Simulation summary

Ag₂BeSiSe₄ (I4̄, tetragonal) was studied in DFT (r2SCAN), where its ordinary index of refraction no (E ⊥ c) equals 2.651 and its n (E ∥ c) equals 2.561.
Holes in Nb2NiRuSn2 (I-42d) was studied in r²SCAN with spin–orbit coupling (remark: The undoped crystal's own electrons and holes change the coefficient by 10 μV/K or more up to 10¹⁹ per cm³ at 600 K and up to 10²⁰ at 900 K, and the second set's often at heavier doping and lower temperature too. Those values, of which some even have their sign reversed, hang on the gap, and on giving electrons and holes the same relaxation time. HSE06 gives these bands a gap of 0.58 eV), where its largest ratio of power factor to scattering time at 300 K equals 20 ×10¹⁰ W/(m K² s), its largest ratio of power factor to scattering time at 600 K equals 44 ×10¹⁰ W/(m K² s) and its largest ratio of power factor to scattering time at 900 K equals 58 ×10¹⁰ W/(m K² s).
Within r²SCAN+rVV10, Cu₃(SeO₃)₂Br₂ (C2/m, monoclinic) (evaluated at temperature T = 300 K) is found to have an upper cut-off frequency enclosing 50% of the integrated spectral thermal conductivity κ(ω) of 39 cm^-1 and an upper cut-off frequency enclosing 90% of the integrated spectral thermal conductivity κ(ω) of 161 cm^-1.
Within r²SCAN with spin–orbit coupling, mobile electrons in Mg₂ZnN₂ (I4/mmm, tetragonal) (remark: The undoped crystal's own electrons and holes change the coefficient by 10 μV/K or more up to 10¹⁸ per cm³ at 600 K and up to 10¹⁹ at 900 K, and the second set's often at heavier doping and lower temperature too. Those values hang on the gap, and on giving electrons and holes the same relaxation time. r2SCAN usually makes a gap too narrow. HSE06 gives these bands a gap of 1.33 eV) is found to have a largest ratio of power factor to scattering time at 300 K of 12 ×10¹⁰ W/(m K² s), a largest ratio of power factor to scattering time at 600 K of 32 ×10¹⁰ W/(m K² s) and a largest ratio of power factor to scattering time at 900 K of 55 ×10¹⁰ W/(m K² s).
Within r²SCAN with spin–orbit coupling, Ag₃SiP₇ (P2₁/m, monoclinic) (remark: The undoped crystal's own electrons and holes change the coefficient by 10 μV/K or more up to 10¹⁸ per cm³ at 600 K and up to 10¹⁹ at 900 K, and the second set's often at heavier doping and lower temperature too. Those values hang on the gap, and on giving electrons and holes the same relaxation time. r2SCAN usually makes a gap too narrow. HSE06 gives these bands a gap of 0.96 eV) is found to have an intrinsic carrier conc. (T = 300 K) of 2.4e+14 cm⁻³, an intrinsic carrier conc. (T = 600 K) of 2.4e+17 cm⁻³ and an intrinsic carrier conc. (T = 900 K) of 3.4e+18 cm⁻³.
Within DFT (r2SCAN), TmPd₂Si₂ (I4/mmm, tetragonal) is found to have a phonon free energy Fph(50 K) of 35 meV atom⁻¹, a phonon free energy Fph(100 K) of 31 meV atom⁻¹, a phonon free energy Fph(200 K) of 13 meV atom⁻¹, a phonon free energy Fph(298 K) of -16 meV atom⁻¹, a phonon free energy Fph(600 K) of -146 meV atom⁻¹ and a phonon free energy Fph(1000 K) of -377 meV atom⁻¹.
Within DFT (r2SCAN), Ce3MnGaS7 (P63) (at 600 K) is found to have an upper cut-off frequency enclosing 50% of the integrated spectral thermal conductivity κ(ω) of 34 cm^-1 and an upper cut-off frequency enclosing 90% of the integrated spectral thermal conductivity κ(ω) of 78 cm^-1.
Sc₂In₄O₉ (P3̄c1, trigonal) (evaluated at temperature T = 600 K) was studied in DFT (r2SCAN), where its ω at 50% κph accumulation (100 nm grains) equals 69 cm^-1 and its ω at 90% κph accumulation (100 nm grains) equals 165 cm^-1.